Relaxed structures from a DFT study of one added water molecule (whole or as two hydroxyls) in amorphous In-Ga oxide (In:Ga = 1:5)

They can include metastable forms and reference structures, such as a clean host or a free molecule. Learned potentials proposed many of the starting structures, and made any amorphous part.

A periodic cell (Ga60H2In12O109), relaxed in r2SCAN:
183
Lattice="12.9607 0 0 0 12.9607 0 0 0 12.9607" pbc="T T T"
In 7.466 5.527 0.011
O 4.912 11.762 0.141
O 12.868 2.186 0.263
O 3.451 4.9 0.272
Ga 5.468 0.902 0.371
Ga 11.946 3.81 0.415
O 10.559 9.8 0.567
O 0.588 4.903 0.836
Ga 4.53 6.33 0.792
O 7.795 10.709 0.913
Ga 3.063 12.207 0.933
O 10.734 6.784 1.048
Ga 8.533 12.597 0.998
O 5.227 2.812 1.073
Ga 9.294 2.899 1.148
O 7.882 7.354 1.136
O 3.436 7.737 1.115
Ga 11.509 11.637 1.183
O 7.841 4.009 1.33
O 0.99 7.906 1.345
O 5.564 9.304 1.36
In 12.024 8.477 1.476
O 2.575 10.436 1.581
Ga 6.081 11.143 1.592
O 4.18 0.547 1.66
O 2.2 2.582 1.756
O 10.63 4.069 1.813
O 6.803 12.928 1.849
O 8.895 1.324 1.926
Ga 0.545 1.458 1.935
O 5.894 5.701 1.9
O 12.608 10.444 2.01
O 1.579 12.806 1.965
O 11.934 0.353 2.104
O 9.872 11.735 2.217
Ga 6.158 3.869 2.322
Ga 1.41 4.155 2.291
Ga 4.017 9.458 2.304
In 9.263 9.707 2.329
Ga 3.787 2.158 2.503
Ga 10.251 5.763 2.503
Ga 1.142 11.166 2.696
Ga 1.979 7.309 2.786
Ga 7.228 7.157 2.883
O 0.079 3.065 2.98
O 2.43 5.502 3.023
O 4.859 11.1 3.027
Ga 7.466 0.993 3.327
O 10.867 8.492 3.254
O 4.485 3.691 3.423
O 7.679 8.987 3.373
O 8.717 6.103 3.567
O 3.305 8.401 3.59
O 6.835 2.731 3.684
In 10.711 0.105 3.768
O 11.569 5.71 3.782
O 3.672 1.198 4.117
O 0.733 7.514 4.143
O 5.931 7.166 4.237
Ga 4.542 12.504 4.219
O 8.805 0.561 4.459
In 11.746 3.589 4.48
Ga 3.576 4.93 4.461
O 0.822 11.05 4.469
Ga 11.772 7.438 4.553
O 6.222 0.185 4.7
O 1.15 1.096 4.852
O 9.756 3.825 5.035
H 0.247 1.367 5.123
O 11.335 1.575 5.081
Ga 7.137 9.397 5.087
Ga 4.17 8.101 5.218
O 10.86 11.387 5.159
Ga 5.975 3.009 5.328
Ga 9.406 5.572 5.314
O 2.391 3.831 5.498
Ga 12.378 10.43 5.532
O 3.551 11.718 5.517
Ga 2.841 2.003 5.593
O 5.43 4.822 5.609
O 3.407 6.402 5.579
O 5.378 9.465 5.606
O 7.942 10.911 5.673
Ga 6.629 6.503 5.796
Ga 1.376 7.829 5.877
In 9.326 1.904 5.988
O 10.595 6.819 5.981
O 7.863 7.972 6.021
O 12.468 8.646 5.971
In 1.647 12.335 6.035
Ga 7.054 12.468 6.211
O 2.79 8.877 6.329
O 4.656 2.29 6.406
O 12.581 3.901 6.392
O 7.98 5.481 6.536
O 7.377 2.695 6.565
Ga 9.616 11.476 6.577
O 0.66 6.416 6.822
Ga 1.317 4.662 6.897
O 8.61 0.045 7.039
O 0.3 11.089 7.038
O 2.513 0.971 7.1
In 4.256 10.526 7.072
Ga 4.445 5.506 7.164
O 5.488 7.047 7.185
O 9.845 9.702 7.343
O 5.788 12.092 7.55
Ga 8.729 8.291 7.574
O 10.264 2.388 7.739
Ga 7.426 4.147 7.687
In 11.776 7.149 7.705
Ga 12.087 2.804 7.791
O 12.865 1.117 7.993
O 2.901 5.117 8.009
O 10.846 11.858 8.085
Ga 4.918 2.539 8.216
O 2.583 11.284 8.244
O 5.646 4.293 8.282
O 1.032 3.488 8.466
Ga 1.676 1.644 8.575
Ga 0.947 10.287 8.564
O 9.678 7.122 8.663
O 7.428 9.04 8.707
Ga 5.865 7.973 8.783
O 12.204 9.005 8.835
O 4.687 9.47 8.821
Ga 10.828 10.198 8.837
H 2.99 11.769 8.979
Ga 12.064 12.829 9.031
O 8.596 4.295 9.12
O 3.381 2.434 9.206
O 1.732 8.775 9.285
Ga 6.062 12.682 9.266
O 6.074 1.592 9.353
Ga 9.788 2.851 9.442
O 12.529 6.285 9.469
O 11.553 3.392 9.59
Ga 2.666 4.144 9.577
O 6.874 6.486 9.672
O 4.419 7.105 9.744
Ga 8.651 6.069 9.768
Ga 3.422 8.627 9.917
O 0.106 11.415 9.856
O 7.665 11.963 9.968
O 1.553 0.784 10.172
Ga 7.796 10.05 10.238
O 10.886 0.59 10.263
O 8.608 1.807 10.348
Ga 12.64 4.661 10.274
O 4.478 12.279 10.261
O 9.85 10.494 10.378
Ga 5.406 5.76 10.581
In 0.219 7.994 10.566
Ga 9.105 12.953 10.664
O 4.066 4.527 10.756
O 1.388 4.366 10.94
Ga 3.145 0.603 10.963
Ga 6.918 2.273 10.957
O 6.185 9.905 11.215
O 8.434 8.705 11.482
Ga 4.647 10.855 11.507
O 6.374 3.953 11.626
O 9.031 5.819 11.569
O 11.299 7.954 11.565
O 3.458 9.427 11.61
Ga 0.753 11.389 11.638
O 1.77 7.079 11.756
Ga 10.111 9.344 11.818
O 11.817 5.012 11.915
O 4.16 1.71 12.001
O 0.726 9.584 12.045
O 2.408 12.175 12.126
O 6.894 0.98 12.235
Ga 10.657 6.369 12.23
In 11.406 1.044 12.257
Ga 4.499 3.525 12.331
O 5.744 6.634 12.298
Ga 1.78 5.376 12.452
O 9.566 12.73 12.452
O 10.317 2.788 12.587
O 12.31 12.136 12.552
In 6.851 8.711 12.831
Ga 2.138 8.595 12.881

A periodic cell (Ga60H2In12O109), relaxed in HSE06:
183
Lattice="12.9607 0 0 0 12.9607 0 0 0 12.9607" pbc="T T T"
In 7.454 5.525 0.013
O 4.903 11.767 0.147
O 3.444 4.904 0.247
O 12.841 2.169 0.267
Ga 5.46 0.918 0.363
Ga 11.929 3.797 0.396
O 10.561 9.793 0.583
O 0.581 4.883 0.809
Ga 4.522 6.324 0.79
Ga 3.054 12.214 0.939
O 10.746 6.795 1.048
O 7.797 10.72 0.952
Ga 8.535 12.595 1.016
O 5.213 2.811 1.058
Ga 9.282 2.903 1.142
O 7.86 7.337 1.137
O 3.436 7.741 1.096
Ga 11.52 11.642 1.204
O 7.822 4.001 1.313
O 0.99 7.914 1.353
O 5.561 9.326 1.36
In 12.028 8.483 1.487
O 4.172 0.555 1.647
O 2.58 10.458 1.61
Ga 6.074 11.164 1.595
O 2.18 2.58 1.772
O 10.616 4.083 1.78
O 6.799 12.944 1.846
O 8.886 1.329 1.919
Ga 0.531 1.461 1.934
O 5.875 5.686 1.893
O 12.618 10.445 2.012
O 1.568 12.814 1.961
O 11.937 0.343 2.134
O 9.883 11.738 2.227
Ga 6.136 3.864 2.308
Ga 1.388 4.155 2.276
Ga 4.018 9.47 2.303
In 9.281 9.725 2.347
Ga 3.771 2.152 2.501
Ga 10.276 5.764 2.497
Ga 1.142 11.18 2.701
Ga 1.974 7.312 2.789
Ga 7.263 7.155 2.895
O 0.058 3.073 2.974
O 2.401 5.5 3.018
O 4.865 11.109 3.033
Ga 7.468 1.001 3.325
O 10.88 8.497 3.255
O 4.461 3.691 3.399
O 7.718 8.978 3.385
O 8.747 6.102 3.562
O 3.321 8.386 3.572
O 6.808 2.726 3.673
In 10.718 0.104 3.788
O 11.575 5.707 3.786
O 3.678 1.19 4.116
O 0.735 7.518 4.148
O 5.969 7.164 4.234
Ga 4.557 12.505 4.232
O 8.818 0.587 4.447
Ga 3.561 4.919 4.442
In 11.759 3.582 4.496
O 0.826 11.065 4.471
Ga 11.776 7.439 4.554
O 6.239 0.174 4.705
O 1.158 1.092 4.856
O 9.779 3.825 5.04
H 0.257 1.358 5.12
O 11.342 1.573 5.084
Ga 7.142 9.383 5.09
Ga 4.163 8.095 5.208
O 10.871 11.387 5.168
Ga 5.99 3.009 5.333
Ga 9.426 5.571 5.308
O 2.399 3.827 5.502
Ga 12.395 10.442 5.543
O 3.565 11.72 5.53
Ga 2.853 2.002 5.591
O 5.442 4.811 5.595
O 3.435 6.388 5.558
O 5.378 9.446 5.603
O 7.944 10.899 5.673
Ga 6.634 6.501 5.798
Ga 1.361 7.838 5.882
In 9.339 1.905 5.986
O 10.617 6.81 5.984
O 7.858 7.974 6.047
O 12.472 8.657 5.966
In 1.666 12.339 6.026
Ga 7.064 12.454 6.215
O 2.791 8.864 6.312
O 4.67 2.279 6.397
O 12.591 3.895 6.393
O 7.989 5.474 6.509
O 7.396 2.697 6.555
Ga 9.622 11.465 6.578
O 0.659 6.42 6.824
Ga 1.321 4.665 6.896
O 8.625 0.036 7.018
O 0.336 11.095 7.035
O 2.504 0.976 7.093
Ga 4.452 5.487 7.138
In 4.265 10.516 7.066
O 5.495 7.024 7.191
O 9.831 9.705 7.361
Ga 8.718 8.298 7.598
O 5.803 12.074 7.556
O 10.27 2.383 7.735
Ga 7.431 4.153 7.669
In 11.775 7.154 7.707
Ga 12.093 2.806 7.793
O 12.863 1.126 8.025
O 2.908 5.124 7.994
O 10.869 11.841 8.08
Ga 4.922 2.534 8.205
O 5.653 4.277 8.251
O 2.608 11.276 8.259
O 1.038 3.491 8.454
Ga 1.684 1.649 8.575
Ga 0.957 10.311 8.577
O 9.664 7.114 8.663
O 7.424 9.025 8.742
Ga 5.859 7.959 8.783
O 12.202 9.007 8.832
O 4.688 9.458 8.802
Ga 10.825 10.193 8.845
H 3.029 11.743 8.991
Ga 12.051 12.832 9.041
O 8.598 4.304 9.101
O 3.383 2.455 9.179
O 6.065 1.579 9.346
O 1.726 8.791 9.293
Ga 6.059 12.67 9.271
Ga 9.782 2.864 9.424
O 12.52 6.3 9.467
O 11.543 3.416 9.57
Ga 2.668 4.153 9.559
O 6.862 6.472 9.675
Ga 8.639 6.066 9.772
O 4.417 7.123 9.761
Ga 3.42 8.643 9.908
O 0.108 11.427 9.866
O 7.663 11.963 9.979
O 1.579 0.787 10.165
O 10.867 0.58 10.273
O 8.599 1.83 10.34
Ga 12.629 4.676 10.268
Ga 7.798 10.048 10.261
O 4.479 12.263 10.271
O 9.847 10.466 10.38
Ga 5.391 5.778 10.596
In 0.211 8.003 10.559
Ga 9.073 0.023 10.682
O 4.064 4.532 10.743
Ga 6.901 2.276 10.945
O 1.381 4.383 10.914
Ga 3.148 0.581 10.975
O 6.19 9.908 11.242
O 8.429 8.727 11.524
Ga 4.652 10.848 11.524
O 6.36 3.945 11.622
O 9.018 5.834 11.576
O 11.295 7.953 11.562
O 3.45 9.434 11.601
Ga 0.742 11.386 11.651
O 1.74 7.075 11.756
Ga 10.114 9.342 11.833
O 11.793 5.004 11.904
O 4.153 1.713 11.99
O 0.729 9.582 12.042
O 2.392 12.176 12.138
O 6.874 0.98 12.214
Ga 10.652 6.373 12.233
In 11.388 1.031 12.258
Ga 4.495 3.527 12.316
O 5.743 6.626 12.305
Ga 1.774 5.369 12.435
O 9.546 12.738 12.458
O 10.309 2.768 12.59
O 12.297 12.134 12.564
Ga 2.133 8.576 12.869
In 6.853 8.718 12.858

A periodic cell (Ga60H2In12O109), relaxed in r2SCAN:
183
Lattice="12.9607 0 0 0 12.9607 0 0 0 12.9607" pbc="T T T"
In 7.463 5.503 0.025
O 12.886 2.215 0.227
O 3.473 4.878 0.243
O 4.906 11.77 0.186
Ga 5.454 0.846 0.419
Ga 11.948 3.825 0.394
O 10.571 9.805 0.561
Ga 4.53 6.316 0.792
O 0.596 4.89 0.873
O 7.785 10.698 0.872
Ga 8.474 12.636 0.911
Ga 3.04 12.196 0.967
O 5.232 2.76 1.116
O 10.767 6.758 1.055
O 7.895 7.345 1.143
O 3.422 7.709 1.128
Ga 11.491 11.638 1.148
Ga 9.328 2.901 1.193
O 5.549 9.281 1.336
O 7.888 4.02 1.376
O 0.991 7.922 1.363
In 12.029 8.496 1.486
O 2.576 10.447 1.64
Ga 6.096 11.103 1.612
O 2.224 2.57 1.656
O 4.188 0.494 1.791
Ga 0.531 1.438 1.846
O 8.889 1.314 1.926
O 10.707 4.019 1.884
O 5.894 5.663 1.873
O 6.802 12.898 1.881
O 11.863 0.409 2.014
O 1.551 12.799 2.012
O 12.573 10.483 2.059
O 9.837 11.742 2.17
Ga 6.174 3.856 2.327
Ga 1.451 4.119 2.295
Ga 4.025 9.445 2.323
In 9.26 9.725 2.32
Ga 3.768 2.173 2.503
Ga 10.283 5.747 2.507
Ga 1.978 7.303 2.799
Ga 1.133 11.14 2.768
Ga 7.275 7.176 2.897
O 2.45 5.489 3.03
O 0.247 2.949 3.125
O 4.909 11.051 3.061
O 10.848 8.482 3.247
Ga 7.448 1.002 3.321
O 4.497 3.667 3.443
O 7.67 9.024 3.37
O 8.756 6.103 3.566
O 3.314 8.383 3.604
In 10.62 0.109 3.676
O 6.895 2.772 3.704
O 11.604 5.704 3.783
O 3.449 1.225 4.136
O 0.722 7.508 4.145
Ga 4.5 12.55 4.123
O 5.972 7.154 4.212
H 1.025 1.332 4.441
O 8.771 0.589 4.474
In 11.771 3.613 4.467
Ga 3.634 4.969 4.452
O 0.913 10.861 4.537
Ga 11.761 7.443 4.554
O 6.158 0.266 4.667
O 0.528 0.596 4.82
O 11.292 1.567 5.024
O 9.786 3.821 5.047
H 12.531 1.034 5.088
Ga 7.091 9.43 5.084
O 10.835 11.434 5.138
Ga 9.416 5.567 5.314
Ga 4.094 8.166 5.283
Ga 6.127 3.079 5.372
O 2.492 3.854 5.532
Ga 12.346 10.453 5.533
O 3.595 11.761 5.461
O 5.455 4.826 5.615
O 3.465 6.415 5.598
O 7.896 10.957 5.647
Ga 3.197 2.14 5.715
O 5.349 9.465 5.679
Ga 6.641 6.554 5.796
Ga 1.301 7.876 5.889
In 9.346 1.903 6.017
O 10.601 6.806 5.983
O 7.867 8.02 6.009
O 12.427 8.654 5.967
In 1.702 12.231 6.141
Ga 7.015 12.519 6.175
O 12.642 3.848 6.374
O 2.72 8.89 6.363
O 4.874 2.244 6.486
O 7.993 5.52 6.53
O 7.47 2.76 6.627
Ga 9.585 11.505 6.568
O 0.651 6.41 6.815
O 2.314 1.138 6.898
Ga 1.344 4.67 6.911
O 8.574 0.077 7.024
In 4.241 10.642 7.133
O 0.124 11.135 7.09
Ga 4.458 5.537 7.168
O 5.522 7.053 7.211
O 9.841 9.737 7.319
Ga 8.734 8.319 7.566
O 5.795 12.164 7.557
Ga 7.488 4.223 7.735
In 11.762 7.145 7.723
O 10.301 2.405 7.752
Ga 12.129 2.815 7.823
O 12.877 1.121 8.016
O 2.927 5.127 8.027
O 2.548 11.45 8.038
O 10.736 11.917 8.148
Ga 5.047 2.581 8.32
O 5.699 4.337 8.295
O 1.052 3.503 8.488
Ga 1.109 10.427 8.518
Ga 1.704 1.626 8.554
O 9.658 7.131 8.658
O 7.436 9.059 8.708
Ga 5.865 8.009 8.79
O 4.696 9.505 8.836
Ga 10.857 10.214 8.808
O 12.139 8.947 8.856
Ga 12.086 12.804 9.008
O 3.421 2.428 9.12
O 8.643 4.324 9.166
O 1.736 8.866 9.298
Ga 6.097 12.684 9.289
O 6.14 1.595 9.448
Ga 9.817 2.852 9.463
O 12.561 6.283 9.472
O 11.58 3.399 9.612
Ga 2.696 4.123 9.579
O 6.872 6.51 9.702
O 4.4 7.137 9.742
Ga 8.655 6.11 9.807
O 0.125 11.408 9.847
Ga 3.423 8.679 9.923
O 7.699 11.954 9.966
O 1.605 0.832 10.181
Ga 7.813 10.052 10.245
O 10.954 0.594 10.27
Ga 12.689 4.663 10.271
O 4.582 12.285 10.341
O 8.675 1.769 10.381
O 9.878 10.521 10.378
In 0.222 8.034 10.539
Ga 5.378 5.813 10.586
Ga 9.21 12.876 10.602
O 4.147 4.469 10.725
Ga 3.192 0.531 10.938
O 1.431 4.356 10.953
Ga 7.014 2.21 11.066
O 6.205 9.892 11.228
O 8.463 8.702 11.47
Ga 4.676 10.847 11.541
O 9.042 5.831 11.599
O 11.322 7.96 11.583
O 3.475 9.425 11.642
Ga 0.769 11.384 11.626
O 6.423 3.872 11.72
O 1.754 7.07 11.761
Ga 10.138 9.354 11.802
O 11.852 5.027 11.913
O 4.187 1.657 12.032
O 0.732 9.586 12.063
Ga 10.68 6.376 12.231
O 2.413 12.172 12.15
In 11.406 1.048 12.268
Ga 4.54 3.482 12.334
O 5.748 6.626 12.301
O 6.96 0.922 12.361
O 9.601 12.709 12.43
Ga 1.782 5.369 12.469
O 12.341 12.145 12.548
O 10.326 2.81 12.614
In 6.88 8.703 12.833
Ga 2.137 8.575 12.882

A periodic cell (Ga60H2In12O109), relaxed in HSE06:
183
Lattice="12.9607 0 0 0 12.9607 0 0 0 12.9607" pbc="T T T"
In 7.446 5.505 0.034
O 12.862 2.192 0.232
O 3.459 4.886 0.217
O 4.901 11.776 0.184
Ga 5.444 0.866 0.397
Ga 11.934 3.807 0.377
O 10.579 9.797 0.578
O 0.587 4.869 0.847
Ga 4.521 6.312 0.785
O 7.794 10.71 0.921
Ga 3.036 12.205 0.969
Ga 8.496 12.618 0.953
O 5.212 2.763 1.096
O 10.778 6.767 1.054
O 7.874 7.331 1.149
O 3.427 7.717 1.11
Ga 9.316 2.898 1.183
Ga 11.514 11.637 1.176
O 5.551 9.309 1.339
O 7.869 4.003 1.352
O 0.994 7.923 1.368
In 12.037 8.495 1.494
Ga 6.089 11.132 1.609
O 2.204 2.569 1.678
O 2.584 10.467 1.66
O 4.181 0.508 1.762
O 10.692 4.03 1.848
O 5.874 5.638 1.847
O 8.893 1.315 1.927
Ga 0.522 1.439 1.851
O 6.804 12.919 1.872
O 1.547 12.806 2.012
O 11.875 0.391 2.05
O 12.593 10.474 2.062
O 9.86 11.739 2.188
Ga 6.153 3.847 2.308
Ga 1.428 4.123 2.285
Ga 4.028 9.459 2.32
In 9.284 9.735 2.339
Ga 3.758 2.167 2.496
Ga 10.315 5.744 2.501
Ga 1.976 7.306 2.803
Ga 1.141 11.152 2.773
Ga 7.33 7.183 2.916
O 2.426 5.488 3.026
O 0.224 2.96 3.116
O 4.908 11.072 3.058
O 10.865 8.48 3.245
Ga 7.454 1.008 3.32
O 4.476 3.666 3.423
O 7.717 9.02 3.392
O 8.796 6.102 3.561
O 3.327 8.376 3.587
In 10.632 0.106 3.701
O 6.866 2.763 3.689
O 11.62 5.694 3.784
O 3.473 1.215 4.136
O 0.725 7.509 4.149
Ga 4.522 12.548 4.146
O 6.018 7.139 4.198
H 1.031 1.334 4.437
Ga 3.622 4.96 4.438
O 8.784 0.605 4.465
In 11.781 3.605 4.486
O 0.918 10.887 4.54
Ga 11.766 7.438 4.555
O 6.182 0.25 4.676
O 0.544 0.606 4.833
O 11.297 1.564 5.031
O 9.805 3.819 5.048
H 12.564 1.027 5.095
Ga 7.098 9.419 5.094
O 10.848 11.426 5.147
Ga 9.431 5.562 5.308
Ga 4.071 8.172 5.28
Ga 6.134 3.08 5.367
O 2.499 3.849 5.534
Ga 12.366 10.46 5.543
O 3.617 11.759 5.479
O 5.454 4.815 5.602
O 3.487 6.409 5.576
Ga 3.204 2.135 5.711
O 5.348 9.447 5.673
O 7.9 10.946 5.657
Ga 6.64 6.553 5.797
Ga 1.282 7.876 5.896
In 9.357 1.903 6.013
O 10.623 6.789 5.983
O 7.857 8.02 6.038
O 12.425 8.661 5.959
In 1.728 12.225 6.147
Ga 7.034 12.509 6.184
O 12.649 3.842 6.375
O 2.706 8.88 6.352
O 4.882 2.235 6.471
O 7.993 5.508 6.497
O 7.483 2.761 6.609
Ga 9.598 11.492 6.572
O 0.642 6.409 6.817
O 2.307 1.139 6.888
Ga 1.344 4.671 6.908
O 8.599 0.07 7.007
Ga 4.461 5.522 7.146
In 4.268 10.643 7.138
O 0.162 11.134 7.089
O 5.526 7.033 7.217
O 9.825 9.734 7.337
Ga 8.718 8.325 7.594
O 5.819 12.152 7.568
O 10.303 2.407 7.746
Ga 7.489 4.226 7.713
In 11.754 7.143 7.727
Ga 12.131 2.814 7.823
O 12.873 1.127 8.047
O 2.928 5.138 8.011
O 2.577 11.446 8.033
O 10.768 11.89 8.138
Ga 5.048 2.578 8.302
O 5.704 4.323 8.264
Ga 1.71 1.635 8.548
O 1.055 3.506 8.476
Ga 1.13 10.456 8.532
O 9.639 7.118 8.656
O 7.43 9.045 8.747
Ga 5.859 7.995 8.793
O 4.696 9.493 8.824
Ga 10.849 10.201 8.819
O 12.124 8.932 8.857
Ga 12.072 12.806 9.023
O 3.419 2.454 9.084
O 8.639 4.333 9.145
O 1.728 8.886 9.307
Ga 6.095 12.68 9.301
O 6.13 1.591 9.435
Ga 9.809 2.87 9.443
O 12.551 6.292 9.471
O 11.57 3.417 9.594
Ga 2.694 4.134 9.56
O 6.857 6.496 9.703
Ga 8.639 6.105 9.813
O 4.396 7.151 9.757
Ga 3.42 8.691 9.916
O 0.135 11.422 9.857
O 7.699 11.958 9.979
O 1.631 0.835 10.165
O 10.926 0.581 10.281
Ga 12.674 4.675 10.267
Ga 7.821 10.051 10.271
O 8.659 1.806 10.373
O 9.868 10.481 10.38
O 4.583 12.276 10.35
In 0.212 8.04 10.531
Ga 5.365 5.825 10.6
Ga 9.162 12.929 10.634
O 4.137 4.479 10.712
Ga 3.191 0.514 10.948
O 1.42 4.37 10.929
Ga 6.987 2.234 11.048
O 6.215 9.899 11.257
O 8.456 8.716 11.517
O 9.026 5.841 11.607
O 11.318 7.955 11.584
O 3.468 9.434 11.631
Ga 4.682 10.841 11.552
Ga 0.76 11.378 11.639
O 6.401 3.886 11.708
O 1.726 7.068 11.759
Ga 10.139 9.345 11.82
O 11.824 5.014 11.905
O 4.171 1.667 12.016
O 0.735 9.581 12.06
Ga 10.671 6.375 12.235
O 2.397 12.176 12.16
O 6.93 0.942 12.324
In 11.393 1.031 12.268
Ga 4.526 3.489 12.319
O 5.745 6.63 12.305
O 9.577 12.723 12.442
Ga 1.771 5.364 12.452
O 10.323 2.783 12.615
O 12.328 12.139 12.56
Ga 2.133 8.559 12.871
In 6.877 8.707 12.86
